When Ba2BiK2Sb in P-4m2, tetragonal (1/1 SL) is calculated with r²SCAN+D4, the electron effective mass m* is 0.24 m_0.

We ran HSE06 on Cd3MgSe2Te2 in Amm2, orthorhombic and found that its average volume per atom is 32 Å^3/atom.

When Sc2Se3 (scandium(III) selenide) in Immm, orthorhombic is calculated with LAK, the theoretical Eg (direct) is 1.806 eV. Experiment gives Sc2Se3 (Fddd) a band gap of 2.13 eV.

When YPt3P in P4mm is calculated with r2SCAN, the average volume per atom is 17 Å^3/atom.

We ran r²SCAN-L on GaRe3 in Fm-3m, cubic (remark: doubtful) and found that its avg. Fermi velocity vF is 3.363 10⁵ m/s.

We ran optB86b-vdW on Ag2BeSnTe4 in I-4, tetragonal and found that its average volume per atom is 30 Å^3/atom.

When MoNb4 in I4/m, tetragonal (biaxial ε∥ = -0.5%, (001) plane) is calculated with PET-OMAD-S (machine-learned potential), the average volume per atom is 17 Å^3/atom.

We ran HSE06 on C4SiTi2V in P3m1, trigonal and found that its DOS near EF (about ±0.2 eV) is 0.198 states/eV per atom, its isotropic shear modulus μ (Hill approximation) is 72.11 GPa, its VRH Young's modulus is 193.2 GPa, its elastic stiffness c11 is 335.6 GPa, its elastic stiffness c12 is 140.3 GPa and its elastic stiffness c13 is 128.9 GPa.

When SeSi2 in Cmcm, orthorhombic (at p = 2 GPa) is calculated with HISS (remark: doubtful), the theoretical band gap is 0.7 eV.

When Al3Ba2GaSe8 in Pm, monoclinic is calculated with PET-OMat-S (machine-learned potential), the average volume per atom is 30 Å^3/atom.

We ran HSE06 on Rb2TeO2F4 in I4/m and found that its theoretical band gap is 5.3 eV.

We ran MVS on Ag2BInS4 in I-4, tetragonal and found that its directionally averaged hole effective mass (harmonic mean) is 0.824 m_0.

We ran LDA on Al2MgPt2Y in P-3m1, trigonal and found that its average volume per atom is 17 Å^3/atom.

When RuSi2Zr in R-3m, rhombohedral is calculated with HSE06, the Debye temperature (elastic) is 456.9 K.

When FeGaMnPd in F-43m, cubic is calculated with BLYP, the average volume per atom is 14 Å^3/atom.

When Na2HgGeSe4 in I-42m is calculated with PET-OMAD-S (machine-learned potential), the formation energy per atom is -0.6 eV atom⁻¹.